First-principles data

At the r2SCAN level, Cd on Ca's site in CaF2 [Fm-3m] (remark: this charge state isn't settled) shows a distance from the Cd atom to its nearest neighbour, F (charge +1) of 2.26 Å and a displacement of the Cd atom from the lattice site (charge +1) of 0.12 Å.